Simulation summary

Task: estimate the DFT (r2SCAN) result for aluminum boride (AlB) (C2/m, monoclinic).
Answer: net magnetic moment 0.0 μB per atom

Task: estimate the DFT (r2SCAN) result for lanthanum tantalum niobium nitride (LaTa2NbN6) (Pnma, orthorhombic).
Answer: calculated least direct gap 1.28 eV

Q: What does r2SCAN+rVV10 give for LiGeTe2 (P2/m, monoclinic)?
A: The formation energy is -0.5 eV per atom.

Q: What does DFT (r2SCAN) give for Mn2NF (Cmcm, orthorhombic)?
A: The volume is 12 Å³ per atom.

Task: estimate the DFT (r2SCAN) result for nickel aluminum hydride (Ni3AlH) (Pm-3m, cubic).
Answer: net magnetic moment 0.0 μB per atom

Q: What does hybrid DFT (HSE06) give for Ba4Sr2Sn3Tc3O18 (P4/mmm)?
A: The calculated band gap is 1.7 eV.

Q: What does r2SCANh give for alpha-tin(II) tungstate?
A: The formation energy is -2.0 eV per atom.
Experiment gives SnWO4 (phase not stated) a formation enthalpy of -1163 kJ/mol (298 K).

Q: What does DFT (r2SCAN) give for a (102) slab of ScBP2 (I-42d, tetragonal)?
A: The surface energy is 0.7 J/m².

Task: estimate the r2SCAN+U result for sodium manganese niobium oxide (Na2MnNb2O5) (R3m, rhombohedral).
Answer: volume 11 Å³ per atom

Task: estimate the DFT (r2SCAN) result for gallium niobium oxide (GaNbO3) (P-1, triclinic).
Answer: density 5.12 g/cm³, energy above competing phases 128 meV/atom and cohesive energy 5.81 eV/atom

Q: What does r2SCAN+rVV10 give for W3O3I5 (P21/c) (no spin)?
A: The formation energy is -0.9 eV per atom.

Task: estimate the DFT-PBEsol result for ZrTi3Mn8 (P3m1).
Answer: net magnetic moment 0.0 μB per atom